Computed values

* Ba3SiO5 (I4/mcm), Al on Si's site: r2SCAN with HSE06 band edges (remark: further charges may be stable) transition level above valence band (0/-1) 0.73 eV, transition level below conduction band (0/-1) 4.28 eV
* CaNi4B (P6/mmm, no. 191), (10-11)-oriented surface, top layer Ca, then Ni and, on the other side, top layer Ni, then Ni and 2 Ni: r2SCAN mean surface energy 1.91 J/m², mean tensile surface stress averaged over directions 1.3 N/m